* HfO₂ (Pca2₁) doped with Ti at 6.25% of the cation sublattice, (001) film at +2% biaxial strain, one quasi-random Hf30Ti2O64 cell, uniform polarization reversal with the polar and spacer layers swapping roles: r2SCAN+rVV10 average anion displacement during polarization switching, measured against the cations 0.493 Å, average dynamical charge per anion along the switching path -1.86 e
* bare m-HfO₂(001) surface, C atom (bonded to 2 F and C) of intact adsorbed hexafluorobutadiene, coverage 0.95 per nm²: r2SCAN on r2SCAN+rVV10 geometries (remark: the surface is metastable, as it has a lower form; at best metastable, as a reacted form is lower; a bond of the surface opens) C Bader charge (ground state) 1.15 e, final-state partial charge on C from Bader analysis, including the charge of the core hole 0.31 e, ΔN_Bader of the adsorbate (core-hole state minus ground state, overestimates charge transfer) 0.21
* a-InGaZnO₄ terminated by OH at an areal density of 6.9 nm⁻², band of the Si-O stretch of OH bonded to Si (mixed with the bend of OH bonded to two Zn; one mode per cell) at the reacting site after the step O-SiH2(NEt2)* + H2O → O-SiH2(OH)* + HNEt2 (earlier: SiH2(NEt2)2 binds at O-H and loses NEt2 as HNEt2), 1.2 nm² cell: r2SCAN+rVV10 (remark: such values missed their lab check in r2SCAN+rVV10; one small patch, and a learned potential made the glass; the product may have lower forms) harmonic frequency 906 cm⁻¹
* V_O near the a-Al₂O₃/a-SiO₂ interface, 5.2 Å into the amorphous Al2O3 from interface 1: HISS (remark: one site in one model; a metastable level in HSE06; the glass itself may hold the carrier; includes a wider rearrangement of the stack; the carrier is trapped on other atoms nearby; the same calculation in HSE06 missed its lab check) Fermi level above the amorphous Al₂O₃ VBM at which charge states 0 and -1 have equal formation energy 6.14 eV
* cubic O₃Y₂ in Ia3̄, defect pair of Zr on the Y site and Zr on the Y site, charge -1, spin 1/2, on the Y site with 6 O at a mean 2.28 Å and the Y site with 6 O at a mean 2.28 Å, about C1 symmetry, nucleus: Zr with 6 O at 2.10 to 2.81 Å, part of the defect, 3.49 Å from the atom with the most spin: HSE06 (remark: hardly checked against measurements for such a metal; much of the isotropic part may be the PAW potential's error; the isotropic part is numerically unsure by about 3 MHz; the orbital term is left out, and may be large; the isotropic part lacks core polarization) ⁹¹Zr principal hyperfine coupling constant of smallest magnitude -1.94 MHz, ⁹¹Zr hyperfine interaction tensor eigenvalue of second-largest magnitude -2.66 MHz, largest-magnitude principal value of the ⁹¹Zr hyperfine tensor -3.30 MHz
* the reaction SiH2I2* → SiHI2* + H* on Si-terminated tetragonal MoSi2(112) precovered with 4.0 N(CH3)2 per nm², 1.24 nm² cell: RPBE//rev-vdW-DF2 (remark: not checked against measurements; the surface itself rearranges) surface reaction energy ΔE, each adsorbate in its own cell 1.18 eV
* BaF₂(111) surface, top Ba atom (originally bonded to 7 F) carrying 2 CO, 1.48 nm² cell: r2SCAN+rVV10 (remark: a state may be metastable) Bader partial charge on the barium atom 1.71 e, total Bader charge of the ligands -0.02 e, outward displacement of the Ba atom 0.05 Å, minimum Ba-surface bond length 2.65 Å, number of unbroken bonds between the Ba atom and the surface 7
* wurtzite ZnO in P63mc, Re on Zn's site, charge +2, spin 3/2, about Cs symmetry, nucleus: O with 3 Zn at 2.03 to 2.07 Å and 1 Re at 2.04 Å, 2.04 Å from the atom with the most spin: HSE06 isotropic hyperfine parameter a for ¹⁷O -1.77 MHz, anisotropic part b of the ¹⁷O hyperfine interaction (A∥ = a_iso + 2b) 3.40 MHz, nuclear quadrupole coupling constant of ¹⁷O -2.30 MHz, EFG asymmetry (Vxx − Vyy)/Vzz 0.00, ∫(ρ↑ − ρ↓) dV over the atom's Voronoi cell 0.125 electrons, net s-electron spin within the atom's projector augmented-wave sphere 0.001 electrons
* SiH₃N(CH₃)₂ on Si-terminated MnP-type RhSi(011) (cell axes b < a < c) pre-covered with 7.6 Cl/nm², 1.58 nm² cell: optB88-vdW//rev-vdW-DF2 (remark: the same calculation in rev-vdW-DF2 missed its lab check on clean surfaces; the layer rearranges into a higher form than its reference, and a lower one may exist; an adsorbed state may be short-lived; it may split as it lands) adsorption energy relative to that on the clean surface (positive = destabilized) 0.85 eV
* pristine monoclinic ZrO₂(001), etch step *ZrF3 + HF(g) → *ZrF3-F + H (on 1 F) (HF splitting its H-F bond; once the site has reacted with 3 HF), 1.07 nm² cell: r2SCAN+rVV10 (remark: the surface is metastable, as it has a lower form) ZPE(TS) − ZPE(adsorbed reactant) -0.02 eV, ZPE correction to ETS (referenced to the separated reactants) 0.06 eV, ZPE correction to the reactant adsorption energy 0.08 eV
* AlN, Mo on the Al site, net spin 2 μB at charge +1 and 1 μB at charge 0: DD-r2SCAN (remark: the spin is unsure; a lower electronic state was found; such barriers missed their lab check, and real ones can be far lower) Marcus barrier for electron capture in charge state +1 0.78 eV
* amorphous In-Zn mixed oxide with a molar In-to-Zn ratio of 2:1, metal with a share of the trapped electrons at interstitial H (charge -1; with two electrons trapped on metals): HSE06 ΔSCF on r2SCAN geometries (remark: not checked against measurements; a learned potential made the glass; without the cell's charged background, about 0.2 eV higher per unit of positive charge; most sites may ionize in a larger cell; some sites aren't minima in HSE06; some sites include a lasting rearrangement of the glass; most sites are probably less stable than at charge +1) Zn 2p BE shift vs. the defect-free film's Zn mean (average of 6 Zn sites) -0.14 eV, Zn 2p XPS binding-energy shift from the element's average in the defect-free film (lowest of 6 sites occupied by Zn) -0.62 eV, Zn 2p core-level shift (CLS) from the mean Zn 2p BE of the defect-free film, maximum across the 6 sites that are Zn 0.27 eV